Simulation summary

| Crystal | Symmetry | Functional | Volume after relaxation with a machine-learning interatomic potential instead of DFT [Å^3/atom] | MLIP formation energy (MLIP-relaxed structure, no DFT relaxation) [eV/atom] | ML-potential decomposition energy (negative if stable, structure relaxed by the potential and not by DFT) [meV per atom] |
|---|---|---|---|---|---|
| InW6As2Te6 | R-3 | a learned potential, on a structure that the potential relaxed and DFT didn't | 23.24 | 0.021 | 184 |